Computed values

crystal; symmetry; functional; result
GaNi₆B₂; Immm; DFT (r2SCAN); "Re(ε) at 633 nm -6.7; imaginary part of the dielectric constant at a wavelength of 633 nm 22"
Ag₂GeTe₄; I4̄2m; r2SCAN+rVV10; "reflectivity at 450 nm 23 %; reflectivity at 550 nm 20 %; reflectivity at 633 nm 33 %; reflectivity at 650 nm 34 %"
Pd₂CoNiTe₆; R3; DFT (r2SCAN); "unsigned quadrupole coupling constant (QCC) of Co 4.19 MHz; max. NQR freq. (Co) 0.897 MHz"
TiNb3Al4; Pmn21; DFT (r2SCAN); incompressibility 144 GPa